Calculated properties

The initial uptake of bis(ethylcyclopentadienyl)ruthenium after the inhibitor (diethylamino)trimethylsilane (100 Pa; a full layer wherever it stays) on bare Cu(111) versus methylated amorphous SiO2 (a model of SiOCH), with 2.8 Si-CH3 and 1.4 OH per nm² (precursor at 10 Pa) was studied in transition-state theory on optB88-vdW//r2SCAN+rVV10 (no better than guessing on published processes) (remark: r2SCAN+rVV10 missed its lab check on sticking probabilities; first steps on ideal surfaces, not a film's selectivity; one patch of a glass that a learned potential made; the limits are for a further step that takes 1 s or no time; the slab may have a lower form; this approach missed its lab check on selectivity; uptake on Cu(111) may be too high), where its lower limit of log10 of the uptake rate on Cu(111) over that on SiOCH (150 °C) equals 18.2, its lower limit of log10 of the uptake rate on Cu(111) over that on SiOCH (250 °C) equals 13.8, its lower limit of log10 of the uptake rate on Cu(111) over that on SiOCH (350 °C) equals 11.3, its upper limit of log10 of the uptake rate on Cu(111) over that on SiOCH (150 °C) equals 23.2, its upper limit of log10 of the uptake rate on Cu(111) over that on SiOCH (250 °C) equals 17.2 and its upper limit of log10 of the uptake rate on Cu(111) over that on SiOCH (350 °C) equals 14.1.